Calculated properties

Q: What does PBEsol give for ordered CdS0.5Se0.5 (P-6m2, hexagonal)?
A: The formation energy is -0.46 eV per atom.

Task: estimate the PBEsol result for TiCu2Al (Fm-3m, cubic) (P = 4 GPa).
Answer: elastic constant C44 118.4 GPa, Poisson's ratio (Hill average) 0.316, longitudinal speed of sound in a polycrystal 6.302 km/s, transverse speed of sound in a polycrystal 3.267 km/s and elastic Debye temperature 464.2 K

Task: estimate the PBEsol result for calcium digermanide (R-3m, rhombohedral) (in the unit cell of CaSi2).
Answer: resistivity times mean free path, ρλ (along c) 33.00 10⁻¹⁶ Ω m²

Task: estimate the WC result for half-Heusler HfPtGe.
Answer: electron effective mass 0.94 electron masses